When an In atom (bonded to 6 O; 3.89 Å from the defect) at an O vacancy holding two H (charge 0; as two H on metals; the missing O was bonded to 4 In; nearest metals In at 2.1 Å, In at 2.3 Å, In at 2.4 Å, In at 2.8 Å and Zn at 3.7 Å) in amorphous In-Zn-O with In:Zn = 2:1 is calculated with HSE06 on r2SCAN geometries (remark: such values missed their lab check, which had only other elements; a learned potential made the glass), the nuclear quadrupole interaction constant C_Q(¹¹⁵In) is 96 MHz.
When an In atom (bonded to 6 O at 2.09 to 2.36 Å) in amorphous In-Ga-Zn oxide (In:Ga:Zn = 2:1:3) (defect-free, quenched sample 5) is calculated with LAK on r2SCAN geometries (remark: such values missed their lab check, which had only other elements; a learned potential made the glass), the nuclear quadrupole interaction constant C_Q(¹¹⁵In) is -206 MHz.
When an In atom (bonded to 5 O and 1 H; to 5 O without the defect; 2.02 Å from the defect) at interstitial H (charge -1; as H on metal; nearest metals In at 1.9 Å, In at 2.0 Å, In at 2.7 Å, In at 2.9 Å and In at 3.5 Å) in amorphous In-Ga-Zn oxide (In:Ga:Zn = 4:1:1) is calculated with LAK on r2SCAN geometries (remark: such values missed their lab check, which had only other elements; a learned potential made the glass; usually not the lowest form at this charge), the nuclear quadrupole interaction constant C_Q(¹¹⁵In) is -137 MHz.
When an In atom (bonded to 6 O at 2.14 to 2.44 Å) in amorphous In-Ga-Zn oxide (In:Ga:Zn = 1:4:1) (defect-free, quenched sample 3) is calculated with LAK on r2SCAN geometries (remark: such values missed their lab check, which had only other elements; a learned potential made the glass), the nuclear quadrupole interaction constant C_Q(¹¹⁵In) is 157 MHz.